DFT results

* SrCu2Ga (R-3m): r2SCAN+SOC + Boltzmann transport (remark: the same calculation in r2SCAN missed its lab check) electron mean free path at 295 K, as ρλ over the phonon-limited resistivity (along a) 9.04 nm, electron mean free path at 295 K, as ρλ over the phonon-limited resistivity (along c) 4.98 nm, current-weighted electron mean free path at 295 K (along a) 9.67 nm, current-weighted electron mean free path at 295 K (along c) 7.10 nm
* Pd<sub>2</sub>B (Pnnm): PBEsol + Boltzmann transport (remark: the same calculation in r2SCAN missed its lab check) electron mean free path at 295 K, as ρλ over the phonon-limited resistivity (along a) 12.8 nm, electron mean free path at 295 K, as ρλ over the phonon-limited resistivity (along b) 10.3 nm, electron mean free path at 295 K, as ρλ over the phonon-limited resistivity (along c) 9.95 nm, current-weighted electron mean free path at 295 K (along a) 13.7 nm, current-weighted electron mean free path at 295 K (along b) 11.2 nm, current-weighted electron mean free path at 295 K (along c) 11.1 nm
* CrB-type niobium monoboride: r2SCAN+SOC + Boltzmann transport (remark: the same calculation in r2SCAN missed its lab check) electron mean free path at 295 K, as ρλ over the phonon-limited resistivity (along a) 15.1 nm, electron mean free path at 295 K, as ρλ over the phonon-limited resistivity (along b) 14.7 nm, electron mean free path at 295 K, as ρλ over the phonon-limited resistivity (along c) 15.1 nm, current-weighted electron mean free path at 295 K (along a) 16.6 nm, current-weighted electron mean free path at 295 K (along b) 16.1 nm, current-weighted electron mean free path at 295 K (along c) 16.4 nm
* D0a Cu<sub>3</sub>Al, a < b setting: RPBE + Boltzmann transport (remark: the same calculation in r2SCAN missed its lab check) electron mean free path at 295 K, as ρλ over the phonon-limited resistivity (along a) 18.1 nm, electron mean free path at 295 K, as ρλ over the phonon-limited resistivity (along b) 14.8 nm, electron mean free path at 295 K, as ρλ over the phonon-limited resistivity (along c) 14.1 nm, current-weighted electron mean free path at 295 K (along a) 19.3 nm, current-weighted electron mean free path at 295 K (along b) 17.1 nm, current-weighted electron mean free path at 295 K (along c) 16.0 nm
* Zr<sub>4</sub>Al<sub>3</sub> (P6/mmm): r2SCAN+SOC + Boltzmann transport (remark: the same calculation in r2SCAN missed its lab check) electron mean free path at 295 K, as ρλ over the phonon-limited resistivity (along a) 7.31 nm, electron mean free path at 295 K, as ρλ over the phonon-limited resistivity (along c) 8.18 nm, current-weighted electron mean free path at 295 K (along a) 8.33 nm, current-weighted electron mean free path at 295 K (along c) 8.69 nm
* Al4Ca (I4/mmm): RPBE + Boltzmann transport (remark: the same calculation in r2SCAN missed its lab check) electron mean free path at 295 K, as ρλ over the phonon-limited resistivity (along a) 7.57 nm, electron mean free path at 295 K, as ρλ over the phonon-limited resistivity (along c) 7.08 nm, current-weighted electron mean free path at 295 K (along a) 8.47 nm, current-weighted electron mean free path at 295 K (along c) 7.55 nm
* gallium (Cmcm): r2SCAN + Boltzmann transport (remark: the lattice has imaginary phonons at 295 K in one or more functionals) electron mean free path at 295 K, as ρλ over the phonon-limited resistivity (along a) 6.93 nm, electron mean free path at 295 K, as ρλ over the phonon-limited resistivity (along b) 8.11 nm, electron mean free path at 295 K, as ρλ over the phonon-limited resistivity (along c) 7.22 nm, current-weighted electron mean free path at 295 K (along a) 7.44 nm, current-weighted electron mean free path at 295 K (along b) 8.64 nm, current-weighted electron mean free path at 295 K (along c) 8.07 nm
* ditantalum nitride (P-3m1): r2SCAN + Boltzmann transport (remark: this method missed its lab check) electron mean free path at 295 K, as ρλ over the phonon-limited resistivity (along a) 5.12 nm, electron mean free path at 295 K, as ρλ over the phonon-limited resistivity (along c) 5.81 nm, current-weighted electron mean free path at 295 K (along a) 5.44 nm, current-weighted electron mean free path at 295 K (along c) 6.04 nm
* AuCu3-type MgPd<sub>3</sub>: RPBE + Boltzmann transport (remark: the same calculation in r2SCAN missed its lab check) electron mean free path at 295 K, as ρλ over the phonon-limited resistivity 9.05 nm, current-weighted electron mean free path at 295 K 13.2 nm
* CaCu<sub>4</sub>In (F-43m): PBEsol + Boltzmann transport (remark: the same calculation in r2SCAN missed its lab check) electron mean free path at 295 K, as ρλ over the phonon-limited resistivity 8.70 nm, current-weighted electron mean free path at 295 K 9.81 nm